{"formula": "NaAgAs2Te4", "sg": "R-3m, no. 166", "xc": "r2SCAN+rVV10", "ΔE_f [eV atom⁻¹]": -0.20}